Calculated properties

Crystal  Symmetry  Functional  Result
C$_{24}$H$_{42}$As$_2$Br$_2$Pd  P-1, triclinic  r2SCAN+rVV10  G 4.8 GPa; modulus of elasticity in tension 12.7 GPa; Poisson's ratio 0.32; crystallographic density D$_x$ 1.86 g/cc; B 11.4 GPa; universal anisotropy factor A$_U$ 0.84
TlC$_4$O$_2$F$_2$  P-1, triclinic  r2SCAN  electron effective mass m$_n$* (density of states) 1.4 m0; N$_c$ at 300 K 3.9e+19 cm⁻³; energy separation between the two lowest conduction bands 0.79 eV; hole effective mass m$_p$* 3.7 m0; hole density-of-states effective mass 4.9 m0; hole effective density of states (Nv) at 300 K 2.7e+20 cm⁻³
AgMgSnSe$_4$  Imma, orthorhombic  r2SCAN+rVV10  elastic stiffness constant C$_{11}$ 111 GPa; elastic stiffness constant C$_{12}$ 52.7 GPa; elastic stiffness constant C$_{13}$ 36.0 GPa; elastic stiffness constant C$_{22}$ 87.3 GPa; elastic stiffness constant C$_{23}$ 38.1 GPa; elastic stiffness constant C$_{33}$ 38.1 GPa
Pb$_2$CdUO$_8$  Cmmm, orthorhombic  r2SCAN with spin–orbit coupling  r2SCAN+SOC band gap 1.35 eV
ordered Cs$_{0.75}$Li$_{0.25}$F  C2/m, monoclinic  r2SCAN  electron effective mass m$_n$* (density of states) 0.48 m0; N$_c$ at 300 K 8.3e+18 cm⁻³; energy separation between the two lowest conduction bands 0.48 eV; hole effective mass m$_p$* 8.6 m0; hole density-of-states effective mass 9.4 m0; hole effective density of states (Nv) at 300 K 7.2e+20 cm⁻³
C$_{12}$H$_{12}$Cl$_2$CuN$_2$O$_{10}$  P-1, triclinic  r2SCAN+rVV10  V$_{zz}$ at the Cu nucleus -11.0 ×10²¹ V/m²; Cu quadrupolar asymmetry parameter η$_Q$ 0.02; magnitude of the Cu quadrupole coupling constant 58.7 MHz; max. NQR freq. (Cu) 29.3 MHz
RbBeInF$_4$  P2$_1$/m, monoclinic  r2SCAN  E(VB) − E(VB−1) 1.89 eV
Pd$_2$Ag$_5$Ga  Pbam, orthorhombic  r2SCAN  mean atoms-in-molecules (AIM) basin volume for Pd 17.5 Å^3; mean atoms-in-molecules (AIM) basin volume for Ag 16.5 Å^3; mean atoms-in-molecules (AIM) basin volume for Ga 13.4 Å^3
Rb$_2$CuHgCl$_6$  I4/mmm, tetragonal  r2SCAN+U+rVV10  Rb 4p PDOS per atom integrated over occupied states 6.0; band center ε_4p − E$_{VBM}$ of occupied Rb states -9.36 eV; Cu 3d PDOS per atom integrated over occupied states 9.4; band center ε_3d − E$_{VBM}$ of occupied Cu states -3.47 eV; Hg 5d PDOS per atom integrated over occupied states 9.9; band center ε_5d − E$_{VBM}$ of occupied Hg states -5.99 eV
NaCo2F5  Cmcm  r2SCAN+U  nearest-neighbour Co–F distance 2.00 Å; nearest-neighbour Na–F distance 2.22 Å
Ca$_2$Sc$_3$Sn$_4$  P2$_1$/c, monoclinic  r2SCAN  Fermi-level density of states g(E$_F$) in the presence of SOC 0.27 per eV per atom
CrAl$_5$  R-3c, rhombohedral  r2SCAN  ε$_2$ at 0.5 eV excluding the intraband (Drude) term 57; ε$_2$ at 0.75 eV excluding the intraband (Drude) term 45; ε$_2$ at 1 eV excluding the intraband (Drude) term 43; ε$_2$ at 1.25 eV excluding the intraband (Drude) term 50; ε$_2$ at 1.5 eV excluding the intraband (Drude) term 50; ε$_2$ at 2 eV excluding the intraband (Drude) term 41
Ag2Cr3NbS8  P1  r2SCAN  E$_f$ -0.86 eV/atom
NiPt$_7$  Fm-3m, cubic  HSE06  calculated energy gap 0.00 eV
Ba$_2$Zn$_3$GaAl$_4$  P-4m2, tetragonal  r2SCAN  ε$_2$ at 3 eV excluding the intraband (Drude) term 15; ε$_2$ at 5 eV excluding the intraband (Drude) term 5.5
C$_4$H$_4$N$_4$O$_2$Zn  P2$_1$/c, monoclinic  r2SCAN+rVV10  E(VB) − E(VB−1) 0.00 eV